Computed values

[r²SCAN] Ti4GeSi3 (P21/m, monoclinic), (012) surface, slab: large: E_ads(O) from r2SCAN = -1.831 eV